DFT results

Compound	Space group	Functional	Result	lab value
Ba3B2N4	P212121	HSE06	calculated smallest direct gap 3.75 eV	-
Mg2Tc(BF4)6	P-1	r2SCAN+rVV10	density 2.95 g cm⁻³; E_hull (compound itself excluded from the hull) 29 meV per atom; E_coh 5.20 eV/atom	-
LiCuCdGeS4	I-4	HSEsol	ΔHf -0.76 eV/atom	-
BaSO4	I41/amd	r2SCAN	density 4.48 g cm⁻³; E_hull (compound itself excluded from the hull) 38 meV per atom; E_coh 5.14 eV/atom	BaSO4 (Pnma): cohesive energy = 2929 kJ/mol (298.15 K, enthalpy of atomisation at 298 K); BaSO4 (barite, Pnma): density = 4.5 g/cm³ (pure)
LiPbZnTaO6	R3	HSE06	calculated smallest direct gap 3.60 eV; calculated E_gap with SO coupling 3.48 eV	-
YCuMgS3	Pnma	HSE06	calculated VBM–CBM gap 2.17 eV	-
cobalt vanadium oxide (CoVO4)	Cmcm	r2SCAN+U	K0 122 GPa	-
Zr36SiO36	Cm	PBEsol	ΔHf -2.70 eV/atom	-